Calculated properties

formula & space group & case & functional & remark & result \\
\hline
Ba$_5$TaN$_4$F$_2$ & Amm2 & neutral barium-site vacancy (VBa) (4-fold site), 36-atom cell & HISS & - & DOS within ~0.4 eV of E$_F$ 0.116 states/eV per atom \\
ZrTi$_5$C$_6$ & P4/mmm & neutral zirconium-site vacancy (VZr), 48-atom cell, from the pure elements & GGA-PBEsol & - & defect formation energy 8.76 eV \\
Cd$_8$O$_2$SeS$_5$ & Pm & - & GGA-PBEsol & - & cell volume per atom 22.7 Å³/atom \\
Nb$_2$WRh$_3$Al$_6$ & Cmmm & - & LDA & doubtful: it includes the strain energy of another functional's geometry & mixing enthalpy with respect to P4/mmm NbRhAl$_2$ and P4/mmm WRhAl$_2$ -4.205 meV/atom \\
KNaTeBr$_6$ & P312 & (11-20) facet, 7.3 Å film & HISS & - & calculated minimum direct band gap 3.290 eV \\
Fe$_4$Pt & I4/m & - & GGA-PBEsol & - & DOS within ~0.2 eV of E$_F$ 0.754 states/eV per atom; spin polarization P close to the Fermi level -29.67 %; maximum spin magnetic moment on a single atom 2.668 μ_B \\
InAl$_7$N$_8$ & Cm & neutral indium self-interstitial (In$_{\mathrm{i}}$), 32-atom cell, from the pure elements & WC & doubtful: it includes the strain energy of another functional's geometry & defect formation energy 11.08 eV \\
cation-ordered rock-salt lithium orthoniobate & - & gallium at the niobium position (GaNb), 1 in 4 & r²SCAN & - & energy of substitution 8.25 eV \\
CsRbHOCl & Cm & (010) surface, 6.5 Å film & MACE-MPA-0 (machine-learned potential) & doubtful & γ$_{surf}$ 0.34 J m⁻² \\
NiCu4 & - & (110) film, about 8 Å thick ({210} on the underlying cubic axes), with Ir for the outermost Cu & vdW-DF-cx & - & total magnetic moment per atom 0.22 Bohr magnetons per atom \\
U$_2$Fe$_2$Sn & P4/mbm & - & HISS & doubtful: the average over energy may be far from the value at the Fermi level itself, and can even change the other way & DOS within ~0.4 eV of E$_F$ 0.496 states/eV per atom \\
ZrRhPdAl & I-4m2 & (100) facet, 4.1 Å film & r²SCAN & - & DOS within ~0.2 eV of E$_F$ 0.594 states/eV per atom \\